{"compound": "NpY₂K₂Se₆", "space_group": "C2/m, #12", "method": "r2SCAN+rVV10", "hole mass (along a) [m_e]": 3.0, "hole mass (along b) [m_e]": 11}
{"compound": "TiCs₂I₄F₂", "space_group": "C2/m, #12", "method": "r2SCAN+rVV10 shifted to the HSE06 gap", "refractive index at long wavelengths": 2.05, "electronic permittivity": 4.20, "refractive index at 589 nm": 2.49, "birefringence at long wavelengths": 0.372, "birefringence at 589 nm": 1.113, "onset of direct absorption at 1 per μm [eV]": 2.08}